DFT results

With GGA-PBEsol, we obtain for neutral V_H in defect wurtzite HC2N3 (supercell of 48 atoms) a net spin moment of the cell of 1 μB and a largest spin moment on one atom of 0.389 μB.

Calculations on monoclinic In12Ga3Si2N13 in #5 (dopants far apart) with SCAN0 yield a net spin moment of the cell of 2 μB and a largest spin moment on one atom of 0.180 μB.

With PBEsol+SOC, we obtain for neutral V_Cd (site 2 of 2) in monoclinic magnesium cadmium mercury sulfide Mg3Cd2HgS6 in #8 (supercell of 36 atoms) (remark: doubtful: the moment doesn't fit the electron count, so bands are partly filled on this k-mesh) a net spin moment of the cell of 1.849 μB, a largest spin moment on one atom of 0.208 μB and a largest orbital moment on one atom, in size of 0.006 μB.

Calculations on a neutral P vacancy (site 1 of 8) in Ga7AlP8 in R3m (48-atom cell) with GGA-PBEsol (remark: doubtful: the moment doesn't fit the electron count, so bands are partly filled on this k-mesh) yield a net spin moment of the cell of 0.872 μB and a largest spin moment on one atom of 0.079 μB.

Calculations on Ta_In in chalcopyrite silver indium sulfide in #122 (1-in-8 replacement) with rev-vdW-DF2 (remark: doubtful: the moment doesn't fit the electron count, so bands are partly filled on this k-mesh) yield a net spin moment of the cell of 1.292 μB and a largest spin moment on one atom of 0.701 μB.

With DD-RSH-CAM, we obtain for neutral V_Ta in tetragonal TaPO5 in #129 (supercell of 28 atoms) a net spin moment of the cell of 5 μB.

Calculations on Si_O in gamma-magnesium orthogermanate (1-in-32 replacement) with r2SCAN+rVV10 yield a net spin moment of the cell of 2 μB and a largest spin moment on one atom of 0.587 μB.

Calculations on Zn_Li in hexagonal lithium barium antimonide LiBaSb in #194 (1-in-8 replacement) with MS1 (remark: doubtful: the moment doesn't fit the electron count, so bands are partly filled on this k-mesh) yield a net spin moment of the cell of 0.777 μB and a largest spin moment on one atom of 0.061 μB.

Calculations on Li_Co (site 1 of 2) in monoclinic Co3Se4O10Cl2 in #12 (1-in-6 replacement) with r²SCAN yield a net spin moment of the cell of 16 μB and a largest spin moment on one atom of 2.741 μB.

Calculations on Ga_Ge in monoclinic Ti2GeO6 in #15 (1-in-4 replacement) with GGA-PBEsol yield a net spin moment of the cell of 1 μB and a largest spin moment on one atom of 0.155 μB.

With DFT-LDA, we obtain for neutral V_Ba (6-fold site) in hexagonal barium strontium tantalum oxide Ba3SrTa2O9 in #176 (supercell of 30 atoms) (remark: doubtful) a net spin moment of the cell of 2 μB.

Calculations on Ir_W in tetragonal tungsten trioxide in #113 (1-in-8 replacement) with SCAN+rVV10 yield a net spin moment of the cell of 3 μB and a largest spin moment on one atom of 1.213 μB.

With rMS-RPBEl, we obtain for In substituting for Fe in FeZrBr6 in C2/m (1 in 4) a net spin moment of the cell of 3.034 μB and a largest spin moment on one atom of 3.558 μB.

With MS-PBEl, we obtain for neutral V_Cu in rhombohedral copper aluminum fluoride CuAlF6 in #148 (supercell of 32 atoms) a net spin moment of the cell of 9 μB and a largest spin moment on one atom of 1.201 μB.

Calculations on Fe_Si in orthorhombic silicon disulfide (1-in-16 replacement) with r²SCAN yield a net spin moment of the cell of 4 μB and a largest spin moment on one atom of 3.164 μB.

With vdW-DF2, we obtain for neutral V_S (site 4 of 4) in trigonal Hf2PtS4Se2 in #156 (supercell of 36 atoms) (remark: doubtful: the moment doesn't fit the electron count, so bands are partly filled on this k-mesh) a net spin moment of the cell of 1.032 μB and a largest spin moment on one atom of 0.227 μB.

Calculations on neutral Ta_Ru in cubic intermetallic MgTaRuIr in #216 (supercell of 32 atoms) with rVV10 (remark: doubtful: the moment doesn't fit the electron count, so bands are partly filled on this k-mesh) yield a net spin moment of the cell of 1.47 μB and a largest spin moment on one atom of 0.574 μB.

With AM05, we obtain for Br_O in rhombohedral yttrium bismuth oxide YBiO3 in #161 (dopant: Br, 8.33%) a net spin moment of the cell of 0.998 μB and a largest spin moment on one atom of 0.475 μB.

With AM05, we obtain for Pd_Pb in rock-salt lead telluride in #225 (1-in-16 replacement) (remark: doubtful) a net spin moment of the cell of 0.489 μB and a largest spin moment on one atom of 0.133 μB.

Calculations on O substituting for F (3-fold site) in NiF4 in P-1 (1 in 28) with r²SCAN yield a net spin moment of the cell of 15 μB and a largest spin moment on one atom of 1.821 μB.

With PBEsol+SOC, we obtain for neutral Mn_i in trigonal calcium manganese fluoride CaMnF6 in #149 (supercell of 24 atoms) a net spin moment of the cell of 15.99 μB, a largest spin moment on one atom of 4.237 μB and a largest orbital moment on one atom, in size of 0.020 μB.

Calculations on neutral V_O (3-fold site) in rhombohedral BaMnS2O8 in #148 (supercell of 36 atoms) with r²SCAN yield a net spin moment of the cell of 15 μB and a largest spin moment on one atom of 4.419 μB.

With GGA-PBEsol, we obtain for F_O (site 4 of 7) in triclinic yttrium tantalum oxide Y3TaO7 in #2 (1-in-28 replacement) a net spin moment of the cell of 1 μB and a largest spin moment on one atom of 0.157 μB.

Calculations on Na_Sr (site 1 of 2) in orthorhombic radium strontium sulfide RaSr3S4 in #65 (1-in-12 replacement) with GGA-PBEsol (remark: doubtful: the moment doesn't fit the electron count, so bands are partly filled on this k-mesh) yield a net spin moment of the cell of 0.667 μB and a largest spin moment on one atom of 0.110 μB.